Computed values

compound; system; theory; remark; result
a-Si4O5N2; reaction Si-O + HF → Si-F + H-O of one molecule with one Si-O bond, at one 1.65 Å bond picked for a low product, with the attacked Si bonded to 2 O and 2 N, and the leaving O to 2 Si at an angle of 91° to the bond, at the transition state; r²SCAN+rVV10; "a learned potential made the glass; the attacked bond doesn't fully break"; "Bader charge of the attacked Si 3.12 e; Bader charge of the leaving O -1.57 e; Bader charge of the molecule's F -0.80 e; Bader charge of the transferred H 0.70 e"
the gas-phase reaction Ir(thd)3 → Ir(thd)2 + thd; thd: 2,2,6,6-tetramethyl-3,5-heptanedionato; a collision-limit estimate on PBE0-D3(BJ); not checked against measurements; "log10 of an upper bound on the high-pressure rate constant in s⁻¹ (200 °C) -13.4; log10 of an upper bound on the high-pressure rate constant in s⁻¹ (300 °C) -7.0; log10 of an upper bound on the high-pressure rate constant in s⁻¹ (400 °C) -2.5"